compound	symmetry	case	observed	functional	remark	result
SrSnS3	Pm-3m	-	-	vdW-DF2	-	Poisson's ratio (Hill average) 0.297; longitudinal speed of sound in a polycrystal 4.504 km/s; transverse speed of sound in a polycrystal 2.420 km/s; elastic Debye temperature 262.6 K
Sr2UZnO6	Fm-3m	-	-	PBEsol	-	Poisson's ratio (Hill average) 0.336; longitudinal speed of sound in a polycrystal 5.271 km/s; transverse speed of sound in a polycrystal 2.622 km/s; elastic Debye temperature 364.9 K
CaLu2O4	Fd-3m	-	-	PBEsol	-	Poisson's ratio (Hill average) 0.328; longitudinal speed of sound in a polycrystal 5.186 km/s; transverse speed of sound in a polycrystal 2.622 km/s; elastic Debye temperature 356.2 K
cubic Hf3AuN	Pm-3m	-	-	PBEsol	-	Poisson's ratio (Hill average) 0.291; longitudinal speed of sound in a polycrystal 4.585 km/s; transverse speed of sound in a polycrystal 2.489 km/s; elastic Debye temperature 324.8 K
rhombohedral SrPdCl6	R-3	-	-	r2SCAN	doubtful: two programs disagree under PBEsol	Poisson's ratio (Hill average) 0.330; longitudinal speed of sound in a polycrystal 3.486 km/s
diamond cubic elemental silicon	Fd-3m	-	Poisson's ratio 0.28 (cubic), microindentation hardness 1150 kgf/mm², or 11.28 GPa, longitudinal speed of sound 8.43 km/s (approximate), transverse speed of sound 5.34 km/s, Debye temperature 645 K (cubic, single crystal)	PBEsol	-	Poisson's ratio (Hill average) 0.230; Vickers hardness (empirical estimate) 9.304 GPa; longitudinal speed of sound in a polycrystal 8.701 km/s; transverse speed of sound in a polycrystal 5.150 km/s; elastic Debye temperature 624.9 K
cubic caesium tin chloride	-	-	-	PBEsol	-	Poisson's ratio (Hill average) 0.320; longitudinal speed of sound in a polycrystal 3.380 km/s; transverse speed of sound in a polycrystal 1.740 km/s; elastic Debye temperature 180.2 K
Ta	Pm-3n	-	Ta (Im-3m): Poisson's ratio 0.3386 (298 K, quasi-isotropic), longitudinal speed of sound 4.1 km/s (polycrystal, 293 K), transverse speed of sound 2.039 km/s (300 K, Hill average of single-crystal elastic constants); Ta (phase not stated): Debye temperature 240 K (low temperature limit)	PBEsol	-	Poisson's ratio (Hill average) 0.370; longitudinal speed of sound in a polycrystal 4.149 km/s; transverse speed of sound in a polycrystal 1.887 km/s; elastic Debye temperature 241.0 K
SrTiIrAl	F-43m	-	-	PBEsol	-	Poisson's ratio (Hill average) 0.451
monoclinic Ga2Se2S	Cm	on the lattice of Sb2Se2S	-	r²SCAN+rVV10	-	Poisson's ratio (Hill average) 0.286
cubic HfB12 (hafnium dodecaboride)	Fm-3m	-	-	BEEF-vdW	-	Poisson's ratio (Hill average) 0.164; longitudinal speed of sound in a polycrystal 10.04 km/s; transverse speed of sound in a polycrystal 6.362 km/s; elastic Debye temperature 1054 K
cubic Al2Ga2PAs3	F-43m	-	-	PBEsol	-	Poisson's ratio (Hill average) 0.258; Vickers hardness (empirical estimate) 6.477 GPa; longitudinal speed of sound in a polycrystal 5.591 km/s; transverse speed of sound in a polycrystal 3.192 km/s; elastic Debye temperature 376.1 K
cubic VGe	P2_13	-	-	HSE06	-	Poisson's ratio (Hill average) 0.362; longitudinal speed of sound in a polycrystal 5.839 km/s; transverse speed of sound in a polycrystal 2.713 km/s; elastic Debye temperature 377.8 K
cubic BaSnS3	Pm-3m	at 12 GPa	-	r2SCAN	-	Poisson's ratio (Hill average) 0.301; longitudinal speed of sound in a polycrystal 5.926 km/s; transverse speed of sound in a polycrystal 3.163 km/s; elastic Debye temperature 373.7 K
BiTlF6	R-3	-	-	r2SCAN	doubtful: two programs disagree under PBEsol	Poisson's ratio (Hill average) 0.239
Ta6WSi	Pm-3	-	-	HSE06	-	Poisson's ratio (Hill average) 0.306; longitudinal speed of sound in a polycrystal 4.705 km/s; transverse speed of sound in a polycrystal 2.486 km/s; elastic Debye temperature 320.4 K
cubic ZrCu4Ga	F-43m	-	-	r2SCAN	-	Poisson's ratio (Hill average) 0.432
cubic Ca2Pd6B	Fm-3m	-	-	PBEsol	-	Poisson's ratio (Hill average) 0.324; longitudinal speed of sound in a polycrystal 4.852 km/s; transverse speed of sound in a polycrystal 2.474 km/s; elastic Debye temperature 330.8 K
cubic TaB12	Fm-3m	-	-	r2SCAN	-	Poisson's ratio (Hill average) 0.204; longitudinal speed of sound in a polycrystal 9.700 km/s; transverse speed of sound in a polycrystal 5.912 km/s; elastic Debye temperature 990.5 K
cubic Ba3SrPo4	Pm-3m	-	-	HSE06	-	Poisson's ratio (Hill average) 0.249; longitudinal speed of sound in a polycrystal 2.828 km/s; transverse speed of sound in a polycrystal 1.634 km/s; elastic Debye temperature 152.1 K
V3IrN	Pm-3m	-	-	HSE06	-	Poisson's ratio (Hill average) 0.352; longitudinal speed of sound in a polycrystal 6.521 km/s; transverse speed of sound in a polycrystal 3.116 km/s; elastic Debye temperature 461.5 K
Ba2WInO6	Fm-3m	on the lattice of Ba2WAlO6	-	r2SCAN	-	Poisson's ratio (Hill average) 0.334; longitudinal speed of sound in a polycrystal 6.918 km/s; transverse speed of sound in a polycrystal 3.456 km/s; elastic Debye temperature 497.7 K
cubic SiF4 (silicon(IV) fluoride)	I-43m	-	-	rVV10	-	Poisson's ratio (Hill average) 0.321
cubic FeIn4	Im-3m	-	-	HSEsol	doubtful	Poisson's ratio (Hill average) 0.272; longitudinal speed of sound in a polycrystal 3.727 km/s; transverse speed of sound in a polycrystal 2.086 km/s; elastic Debye temperature 241.5 K